First-principles data

| compound | symmetry | system | method | surface energy [J/m²] |
|---|---|---|---|---|
| GaTiTe3Cl | P-3m1 | (0001) surface | r²SCAN+D4 | 0.08 |
| CsCl-type TiRe | - | (411) face | DFT (r2SCAN) | 2.96 |
| iron monosilicide | C2/m | (31-1) face | DFT (r2SCAN) | 1.94 |
| Sr2Pd6Si | R-3m | (10-11) face | DFT (r2SCAN) | 1.07 |
| TiTa3Si2 | Cmmm | (112) surface | DFT (PBEsol) | 2.76 |
| V5B6 | Cmmm | (010) face | DFT (r2SCAN) | 3.95 |
| sodium yttrium orthosilicate | Pnma | (112) face | DFT (r2SCAN) | 1.24 |
| Ni2ZnSi3 | R3m | (11-20) surface, no spin | DFT (r2SCAN) | 1.54 |